Crystal & Space group & Case & Method & Remark & Result \\
\hline
Zn2Ge2AsP3 & C2 & self-trapped hole (STH) & DFT-r2SCAN & no self-trapped carrier was found & polaron stabilization energy 0.00 eV \\
BaSi7P10 & P1 & self-trapped hole (STH) & DFT-r2SCAN & no self-trapped carrier was found & polaron stabilization energy 0.00 eV \\
Li2Pt(IO3)6 & P3 & self-trapped hole (STH) & DFT-r2SCAN & - & polaron stabilization energy 0.27 eV; energy level above the valence band maximum 0.84 eV; distortion energy E_dist 0.57 eV; barrier height for site-to-site hopping 0.11 eV \\
lithium borohydride monoammoniate & Pnma & self-trapped hole (STH) & r²SCAN+rVV10 & - & polaron stabilization energy 1.60 eV; energy level above the valence band maximum 3.52 eV; distortion energy E_dist 1.92 eV \\
ruthenium tetracarbonyl & Ibam & electron trapped by its own lattice distortion & r²SCAN+rVV10 & - & polaron stabilization energy 0.48 eV; trap level below the conduction band edge 1.26 eV; distortion energy E_dist 0.78 eV; barrier height for site-to-site hopping 0.14 eV \\
La6WO12 & R-3 & self-trapped hole (STH) & DFT-r2SCAN & - & polaron stabilization energy 0.69 eV; energy level above the valence band maximum 2.01 eV; distortion energy E_dist 1.32 eV \\
Cu2BeSiTe4 & I-42m & electron trapped by its own lattice distortion & r²SCAN+rVV10 & no self-trapped carrier was found & polaron stabilization energy 0.00 eV \\
Mg2C3 & Pnnm & self-trapped electron & DFT-r2SCAN & no self-trapped carrier was found & polaron stabilization energy 0.00 eV \\
Y2Si2O7 & P21/m & self-trapped hole & DFT-r2SCAN & - & polaron stabilization energy 1.05 eV; energy level above the valence band maximum 2.53 eV; distortion energy E_dist 1.48 eV; barrier height for site-to-site hopping 0.15 eV \\
GaSe & P-6m2 & self-trapped electron & r²SCAN+rVV10 & no self-trapped carrier was found & polaron stabilization energy 0.00 eV \\
CaCuAs & P63/mmc & self-trapped electron & DFT-r2SCAN & no self-trapped carrier was found & polaron stabilization energy 0.00 eV \\
Sr6SnO8 & Fm-3m & self-trapped hole (STH) & DFT-r2SCAN & - & polaron stabilization energy 0.61 eV; energy level above the valence band maximum 1.75 eV; distortion energy E_dist 1.14 eV \\